We ran DFT-r2SCAN on Hf2Zr8MnSb5 (I422) and found that its net magnetization is 0.00 μ_B/atom.

We ran DFT-r2SCAN on NpBa6O8 (Fm-3m) (remark: the magnetic order is undecided) and found that its net magnetization is 0.00 μ_B/atom.

When ZrSc4Zn3Ag8F28 (P1) is calculated with DFT-r2SCAN, the net magnetization is 0.00 μ_B/atom.

We ran r2SCAN+rVV10 on MoCa3O6 (P21/c) and found that its net magnetization is 0.00 μ_B/atom.

When Sc3ThAs4 (Cmmm) is calculated with r2SCAN+rVV10, the net magnetization is 0.00 μ_B/atom.

We ran DFT-r2SCAN on SnTe5 (C2) and found that its net magnetization is 0.00 μ_B/atom.

We ran r2SCAN+rVV10 on Cd3HgSe4 (P-43m) and found that its net magnetization is 0.00 μ_B/atom.

When SrGe4O9 (C2) is calculated with DFT-r2SCAN, the net magnetization is 0.00 μ_B/atom.

We ran DFT-r2SCAN on MgGe2O5 (Cmcm) and found that its net magnetization is 0.00 μ_B/atom.

When AlFe14Ge (Cmmm) is calculated with DFT-r2SCAN, the net magnetization is 2.24 μ_B/atom.

We ran DFT-r2SCAN on Pt2SrAs2 (P21/c) and found that its net magnetization is 0.00 μ_B/atom.

We ran r2SCAN+U on V16Ti7LuO32 (I-42m) (remark: the magnetic order is undecided) and found that its net magnetization is 0.00 μ_B/atom.